| crystal | system | theory | remark | Ru 3d5/2 BE (vs. EF, one-point calibration to experiment) [eV] | XPS chemical shift of Ru 3d5/2 from the substrate component [eV] |
|---|---|---|---|---|---|
| Ru(0001), with a quarter layer of O in hcp hollows (2×2) | surface Ru atom (bonded to 9 Ru, and to I of the adsorbate; 1.2 Å below the adsorbate-free surface's top heavy atom) beside intact adsorbed EtI, coverage 0.99 per nm² | RPBE ΔSCF on r2SCAN+rVV10 geometries | its lab check passed, but had no case like this | 279.62 | -0.37 |